- oxygen vacancy close to the interface between SiO₂ and the polar faces of 4H-SiC (model 3), a-SiO₂/4H-SiC(0001̄) C-face, interface 2, 5.2 Å into the a-SiO₂, site bonded to 2 Si: DFT-r2SCAN (remark: one site in one model; not converged with the cell's size; the same calculation in HSE06 missed its lab check) Et − Ev (+2/0), 4H-SiC 0.16 eV
- a C vacancy near the interface of Al2O3 on 4H-SiC(0001), 5.9 Å into the 4H-SiC from interface 2, the C face, (000-1), of 4H-SiC against Al2O3, at a site bonded to 4 Si: HISS (remark: one site in one model; a metastable level in HSE06; the same calculation in HSE06 missed its lab check) Et − Ev (0/-1), 4H-SiC 3.28 eV, Et − Ev (-1/-2), 4H-SiC 3.19 eV